First-principles data

Formula, Case, Functional, Remark, Bond length C-H [Å], Bond length C-Si [Å], Height above the adsorbate-free surface's top heavy atom [Å]
am-SiO₂ with a surface OH concentration of 4.1 per nm², "C atom (in C6H16NSi; bonded to 3 H and Si; one of 2 alike) of the adsorbed product of the step O-H* + SiMe3(NEt2) → O-SiMe2(NEt2)* + CH4, surface concentration Γ = 0.69 nm⁻²", r2SCAN+rVV10, "one small patch, and a learned potential made the glass; the surface is metastable, as it has a lower form; the product may have lower forms", 1.09, 1.86, 1.7